Computed values

| Compound | Space group | System | Method | Remark | Result |
|---|---|---|---|---|---|
| Cd2Pb2SSe2Te | P4/mmm, no. 123 | - | PBE | - | DOS within ~0.2 eV of EF 0.185 states/eV per atom |
| CeGa2Ni2 | I4/mmm, no. 139 | - | PW91 | - | DOS within ~0.2 eV of EF 1.793 states/eV per atom; spin polarisation in the vicinity of the Fermi level 26.24 % |
| HgZn2Sn | F-43m | - | LDA | - | DOS within ~0.2 eV of EF 0.365 states/eV per atom; avg. Fermi velocity vF 11.62 10⁵ m/s |
| O6OsTc | P4/mmm, no. 123 | at 4 gigapascals | RPBE | - | DOS within ~0.2 eV of EF 0.305 states/eV per atom |
| AgAl4Cu2Ni | Pmmm, no. 47 | - | r2SCAN | - | DOS within ~0.2 eV of EF 0.192 states/eV per atom |
| B2 TiRu | Pm-3m | at 5 GPa | PBE | - | DOS within ~0.2 eV of EF 0.256 states/eV per atom; avg. Fermi velocity vF 7.459 10⁵ m/s |
| IrLaSi3 | I4mm, no. 107 | ε_biax = -1% in the (001) plane | optB88-vdW | - | DOS within ~0.2 eV of EF 0.307 states/eV per atom; strain energy per atom 2.611 meV atom⁻¹; average of the two in-plane principal stresses (tension taken as positive) -2.256 GPa |
| Mo2NbW | Pm, no. 6 | biaxially strained by +2% in the (001) plane, cell otherwise fixed | PBEsol | - | DOS within ~0.2 eV of EF 0.448 states/eV per atom; average of the two in-plane principal stresses (tension taken as positive) 10.91 GPa |
| Co2ScSi2 | I4/mmm, no. 139 | - | PBE | - | DOS within ~0.2 eV of EF 0.529 states/eV per atom; unscreened plasma energy averaged over polarisation directions 3.854 eV; bare in-plane plasma frequency ωp,ab 3.295 eV; c-axis Drude plasma frequency 4.781 eV; directionally averaged resistivity–mean free path product 14.12 10⁻¹⁶ Ω m²; ab-plane ρ × λ 17.21 10⁻¹⁶ Ω m² |
| ordered Rb0.5K0.5Cu | Fm-3m, no. 225 | at 2 gigapascals | PBE | - | DOS within ~0.2 eV of EF 0.105 states/eV per atom |
| Ge2O5SbSc | P3m1, no. 156 | - | LDA | - | DOS within ~0.2 eV of EF 0.240 states/eV per atom |
| Ba2HfO6Re | P4/mmm, no. 123 | - | PBE | - | DOS within ~0.2 eV of EF 0.269 states/eV per atom |
| Fe2CoNi | P4/mmm | - | LDA | - | DOS within ~0.2 eV of EF 1.158 states/eV per atom; avg. Fermi velocity vF 2.549 10⁵ m/s; spin polarisation in the vicinity of the Fermi level -74.09 %; largest atomic spin magnetic moment 2.809 μB |
| WRuO4 | Cmmm | -1.5% biaxial strain in the (100) plane | PBE | - | DOS within ~0.2 eV of EF 0.473 states/eV per atom; strain energy per atom 9.966 meV atom⁻¹; average of the two in-plane principal stresses (tension taken as positive) -9.481 GPa |
| Mo3NbTaW | Cmm2, no. 35 | - | revPBE | - | DOS within ~0.2 eV of EF 0.507 states/eV per atom |
| CHfN2Zr2 | P3m1, no. 156 | +2.4% uniaxial deformation along [0001] | rSCAN | - | DOS within ~0.2 eV of EF 0.268 states/eV per atom |
| PdAuSn8 | C222 | +3% uniaxial strain along [010], other dimensions held | revPBE | - | DOS within ~0.2 eV of EF 0.459 states/eV per atom |
| NiPtSi2 | Pmn2_1, no. 31 | ε_biax = +4.5% in the (010) plane | LDA | - | DOS within ~0.2 eV of EF 0.413 states/eV per atom |
| L10 PdPt | P4/mmm, no. 123 | - | PBEsol | - | DOS within ~0.2 eV of EF 1.821 states/eV per atom; avg. Fermi velocity vF 3.357 10⁵ m/s |
| N5Nb2Ti3 | R-3m, no. 166 | shear strain of +3.6% between the [11-20] and [0001] directions | PBEsol | - | DOS within ~0.2 eV of EF 0.405 states/eV per atom |
| AlBa2PSe6 | P4/mmm, no. 123 | with the lattice vectors of Ba2AlVSe6 | PBE | - | DOS within ~0.2 eV of EF 0.589 states/eV per atom |
| Al2Ru | Fm-3m, no. 225 | - | PBE | - | DOS within ~0.2 eV of EF 0.431 states/eV per atom; avg. Fermi velocity vF 7.407 10⁵ m/s; Hill-averaged shear modulus GH 40.60 GPa; Young's modulus (Voigt–Reuss–Hill average) 109.9 GPa; elastic stiffness coefficient c11 179.1 GPa; elastic stiffness coefficient c12 97.28 GPa |
| CrMoN2 | P-3m1 | +1.2% biaxial strain in the (0001) plane | PBEsol | doubtful | DOS within ~0.2 eV of EF 0.700 states/eV per atom; avg. Fermi velocity vF 4.215 10⁵ m/s |
| CoNiRuSi6 | P3m1, no. 156 | at 3 gigapascals | PBEsol | - | DOS within ~0.2 eV of EF 0.337 states/eV per atom |